[r2SCAN with half a core hole] amorphous InGaZnO4 quenched at 270 K/ps, O atom (neighbours Zn at 1.92 Å (which has 4 O), Zn at 2.03 Å (4 O), In at 2.09 Å (6 O), In at 2.28 Å (6 O); 1.77 Å from the defect) at an O vacancy (charge +2; the missing O was bonded to 1 In, 1 Ga and 2 Zn; nearest metals Zn at 1.6 Å, In at 2.3 Å, Zn at 2.3 Å, Ga at 2.7 Å and In at 3.4 Å), smeared by 1 eV, energy axis anchored to the peak position measured for ZnO (remark: not checked against measurements; a learned potential made the glass): σ_peak (O K-edge absorption, 1st of 3 peaks) = 1.06 Mb, cross section at the 2nd of 3 maxima in the O K-edge NEXAFS = 1.04 Mb, O K-edge absorption cross section at the 3rd of 3 peaks = 0.52 Mb